Calculated properties

Calculations on the lithium–silicon complex (Li<sub>Ga</sub>–Si<sub>Ga</sub>) in beta-gallium sesquioxide (charge 0, spin 1/2, on the Ga site with 4 O at a mean 1.84 Å and the Ga site with 4 O at a mean 1.84 Å, about C1 symmetry, nucleus: Ga with 4 O at 1.81 to 1.89 Å, 1.89 Å from the atom with the most spin) with HSE06 hybrid DFT (remark: the isotropic part lacks core polarization) yield a principal ⁶⁹Ga hyperfine value (smallest in size) of -80.3 MHz, a principal ⁶⁹Ga hyperfine value (middle in size) of -83.4 MHz and a principal ⁶⁹Ga hyperfine value (largest in size) of -85.6 MHz. With r2SCAN meta-GGA, we obtain for an O atom (bonded to 3 Ga; 2.66 Å from the defect) at an O vacancy holding two H (charge 0; as two H on metals; the missing O was bonded to 3 Ga; nearest metals Ga at 2.1 Å, Ga at 2.3 Å, Ga at 2.9 Å, Zn at 3.0 Å and Ga at 3.2 Å) in amorphous 1:4:1 indium-gallium-zinc oxide (remark: not checked against measurements; a learned potential made the glass; includes a lasting rearrangement of the glass; with the core hole its sign may differ) an initial-state O 1s binding-energy shift (relative to its element's mean in the defect-free film) of 0.13 eV and an initial-state O 1s binding-energy shift (relative to the same atom without the defect) of 0.07 eV.